Simulation summary

ωB97M-V//r2SCAN+rVV10 gives the reaction MoO2Cl2 → MoO2Cl* + Cl* at a full inhibitor layer of butylphosphonic acid (bound by BuPO3H2 + OH* → PC4H10O3* + H2O; 3.3 per nm²) on amorphous HfO2 with 6.7 OH per nm² (1.19 nm² cell) (remark: not checked against measurements; one patch of a glass that a learned potential made) a reaction energy before product desorption, relative to the separated reactants of -1.01 eV.
optB88-vdW//rev-vdW-DF2 gives CH3C(O)NCH* → CH3C(O)NC* + H* on Ru(10-15) (remark: not checked against measurements) a reaction energy E_rxn, non-interacting separate adsorbates of -0.38 eV.
r2SCAN+rVV10 gives the reaction SnH3* + H* → SnH2* + H2(g) (elimination from an adsorbed fragment; the group's H leaves with the other site's H) at neighbouring atoms of two dimers in one row (Ge-SnH3 and Ge-H) on otherwise H-passivated Si(001)-2×1 surface (lateral cell area of 2.36 nm²) (remark: not checked against measurements) a reaction energy including product desorption, at the best site found of 0.47 eV.
rev-vdW-DF2 gives acac_ad + NH3_ad → Hacac_ad + NH2_ad on the (211) surface of Ir (Hacac: acetylacetone (enol), acac: acetylacetonate) (remark: not checked against measurements) a reaction energy E_rxn, non-interacting separate adsorbates of -0.02 eV.